DFT results

MACE-MPA-0 (machine-learned potential) run on α-Cs3Sb2Cl9 (P321), Pb substituting for Sb, 1 in 4 finished: energy of substitution = -0.1 eV
GGA-PBE run on Ge5Si3 (R3m, no. 160), Sb at the Si position (site 1 of 3), site fraction 1/12 (remark: doubtful: it includes the strain energy of another functional's geometry) finished: energy of substitution = 0.8 eV